DFT results

According to optB88-vdW on rev-vdW-DF2 geometries, an ordered monolayer of the phosphonic acid C18H39O3P (R-PO(OH)2 → RPO3H* + ½ H2, R = octadecyl) on bare (110) surface of NiAl (packing density 3.46 molecules/nm², 2 per supercell) (remark: not checked against measurements) has a reaction energy per molecule relative to the uncoated surface and gas-phase molecules (negative = favorable) of -4.40 eV.

According to HSE06 on r2SCAN geometries, an O atom (bonded to 3 Ga; 2.28 Å from the defect) at interstitial H (charge -1; as a hydroxyl; nearest metals Ga at 2.3 Å, Ga at 2.3 Å, Ga at 2.4 Å, Ga at 2.5 Å and Ga at 2.9 Å) in Ga2O3 with an amorphous structure (remark: such values missed their lab check; a learned potential made the glass; metals trap two of the electrons; includes a lasting rearrangement of the glass) has a C_Q(¹⁷O) of 6.53 MHz.

At the ωB97M-V//ωB97X-D3(BJ) level, the gas-phase ligand exchange Ru(CH3)Cp(CO)2 + AlCl3 → Ru(CH3)Cl(CO)2 + AlCpCl2 shows an Eckart tunneling correction factor for the highest transition state at 100 °C of 1, an Eckart tunneling correction factor for the highest transition state at 200 °C of 1, an Eckart tunneling correction factor for the highest transition state at 300 °C of 1 and an Eckart tunneling correction factor for the highest transition state at 400 °C of 1.

According to rev-vdW-DF2, CH3OH adsorbed on the (111) face of iridium with an existing adlayer of 1.9 acac/nm² (1.61 nm² cell, acac: acetylacetonate) (remark: this method missed its lab check on clean surfaces) has an adsorption energy ΔE_ads (exothermic negative) of -0.81 eV.